Calculated properties

| Formula | Space group | Case | Method | Cell volume per atom [Å³ per atom] |
|---|---|---|---|---|
| trigonal P2Se3 | #164 | - | vdW-DF3-opt2 | 21.3 |
| Mg7Ga | P-6m2 | - | PBEsol | 21.4 |
| orthorhombic CsNiO2 | #63 | spins ferromagnetic | PBEsol | 21.3 |
| orthorhombic HfV2C | #63 | - | r2SCAN | 12.6 |